{"compound": "BaPt2SnBi", "space_group": "P2_1/m", "system": "(103) facet", "method": "r²SCAN", "surface energy [J m-2]": 0.69}